* thermal ALD, Ni(EtCp)2/N2O, Ni on Ni(111), doses: 10 Pa for 2 s then 100 Pa for 10 s, with 5 s purges: a mean-field microkinetic model on r2SCAN+rVV10//rev-vdW-DF2 (worse than guessing on published processes) (remark: this model missed its lab check; the model has no sink for the precursor's carbon, so any that stays limits growth) lowest temperature of the ALD window (scanned from 50 to 400 °C) 250 °C
* thermal ALD of Rh on Rh(211) from Rh(EtCp)(cod), then HCOOH, doses: 10 Pa for 2 s then 100 Pa for 10 s, with 5 s purges, cod: 1,5-cyclooctadiene: a mean-field microkinetic model on r2SCAN+rVV10//rev-vdW-DF2 (worse than guessing on published processes) (remark: this model missed its lab check; every site acts as a step edge in the model; the precursor already loosens a ligand as it lands; the model has no sink for the precursor's carbon, so any that stays limits growth; the slab's lower magnetic state isn't used) lowest temperature of the ALD window (scanned from 50 to 400 °C) 400 °C